{"compound": "PtO(SeO4)", "space_group": "I-4", "method": "r2SCAN+rVV10", "remark": "the magnetic order is undecided", "net magnetic moment [μB/atom]": 0.00}
{"compound": "PdTiMoO6", "space_group": "C2/c", "method": "r²SCAN", "net magnetic moment [μB/atom]": 0.00}
{"compound": "Cu2(SeO4)F2", "space_group": "Ccce", "method": "r2SCAN+rVV10", "net magnetic moment [μB/atom]": 0.00}
{"compound": "W6Co6Si", "space_group": "R-3m", "method": "r²SCAN", "net magnetic moment [μB/atom]": 0.00}
{"compound": "In5C3", "space_group": "P2", "method": "r²SCAN", "net magnetic moment [μB/atom]": 0.00}
{"compound": "LiBiO2(OH)2", "space_group": "P21/c", "method": "r2SCAN+rVV10", "net magnetic moment [μB/atom]": 0.00}
{"compound": "GaAl3O6", "space_group": "I41/amd", "method": "r²SCAN", "net magnetic moment [μB/atom]": 0.00}
{"compound": "Ba2Sr2BeO5", "space_group": "P-3m1", "method": "r²SCAN", "net magnetic moment [μB/atom]": 0.00}
{"compound": "wurtzite-derived Mg2SbN3", "space_group": "Cmc21", "method": "r2SCAN+rVV10", "net magnetic moment [μB/atom]": 0.00}
{"compound": "CuBe4O5", "space_group": "Ama2", "method": "r2SCAN+U", "net magnetic moment [μB/atom]": 0.00}
{"compound": "Sr4RuO6", "space_group": "R-3c", "method": "r²SCAN", "net magnetic moment [μB/atom]": 0.00}
{"compound": "W7Si3", "space_group": "P63/mmc", "method": "r²SCAN", "net magnetic moment [μB/atom]": 0.00}